GaS on HfNBr was studied in r2SCAN+rVV10 with HSE06 band edges, where its barrier height for electrons going from HfNBr to GaS equals 0.501 eV.

Within r2SCAN+rVV10 with HSE06 band edges, F-43m ScNiSb(100) on Pnma YCuS2(100) is found to have a barrier height for holes going from ScNiSb to YCuS2 of 1.82 eV and a barrier height for electrons going from YCuS2 to ScNiSb of -0.467 eV.